formula & space group & system & method & remark & surface energy γ [J m-2] \\
\hline
AuCsClF$_{2}$ & C2/m & (010) face, 9.8 Å film & PBEsol & - & 0.13 \\
CaBiO$_{3}$ (calcium bismuth oxide) & P2$_{1}$/c & (010) face, 12.0 Å film & MACE-MPA-0 (machine-learned potential) & - & 0.59 \\
Ir-Pd-Sn compound Ir$_{2}$PdSn$_{4}$ & R$\bar{3}$m & (10$\bar{1}$1) face, 10.8 Å film & r2SCAN+D3(BJ)-ATM & doubtful: it includes the strain energy of another functional's geometry & 1.18 \\
NbRu$_{5}$Si$_{4}$ (niobium ruthenium silicide) & P4/mmm & (110) face, 6.2 Å film & PBEsol & - & 2.25 \\